First-principles data

1. CsCl-type FeSi: N12-SX (remark: doubtful) density of states within about 0.2 eV of the Fermi level 0.040 states/eV per atom
2. BaCrNiAs<sub>2</sub> in I-4m2, No. 119, at 8 GPa: vdW-DF-cx density of states within about 0.2 eV of the Fermi level 0.503 states/eV per atom, spin polarisation near the Fermi level 43.92 %, largest spin moment on one atom 2.118 μB
3. Ru<sub>2</sub>IrCuAl<sub>2</sub> in F222, No. 22: vdW-DF-cx density of states within about 0.2 eV of the Fermi level 0.868 states/eV per atom
4. TiAgZnIn in P4mm, No. 99: HISS density of states within about 0.2 eV of the Fermi level 0.364 states/eV per atom, mean Fermi velocity 6.044 10⁵ m/s
5. ZnPtH<sub>6</sub> in R-3, No. 148: DFT (LDA) density of states within about 0.2 eV of the Fermi level 0.052 states/eV per atom
6. Sr<sub>2</sub>Zn<sub>2</sub>GeSn in P-6m2, No. 187: SCAN+rVV10 density of states within about 0.2 eV of the Fermi level 0.251 states/eV per atom
7. TaRh<sub>2</sub> in Cmcm, No. 63, on the lattice of TaPt2: DFT-PBEsol density of states within about 0.2 eV of the Fermi level 0.936 states/eV per atom, Drude plasma energy (mean over directions) 3.773 eV, resistivity times mean free path, ρλ (mean over directions) 11.87 10⁻¹⁶ Ω m²
8. Ca2InCuP2 in P-6m2: PBEsol+D3 density of states within about 0.2 eV of the Fermi level 0.471 states/eV per atom
9. PtNi<sub>2</sub>Co<sub>3</sub> in P4/mmm, No. 123: vdW-DF-cx density of states within about 0.2 eV of the Fermi level 1.271 states/eV per atom, spin polarisation near the Fermi level -74.15 %, largest spin moment on one atom 1.693 μB
10. W<sub>3</sub>VC<sub>4</sub> in Pmm2, No. 25: BEEF-vdW density of states within about 0.2 eV of the Fermi level 0.454 states/eV per atom
11. PdAuSn4 in P4/mmm: DFT-PBEsol density of states within about 0.2 eV of the Fermi level 0.449 states/eV per atom, Drude plasma energy (mean over directions) 6.551 eV, Drude plasma energy (in the basal plane) 6.428 eV, Drude plasma energy (along c) 6.791 eV, resistivity times mean free path, ρλ (mean over directions) 11.46 10⁻¹⁶ Ω m², resistivity times mean free path, ρλ (in the basal plane) 11.79 10⁻¹⁶ Ω m²
12. RhNiCu<sub>6</sub> in P4/mmm, No. 123: MS2 density of states within about 0.2 eV of the Fermi level 0.739 states/eV per atom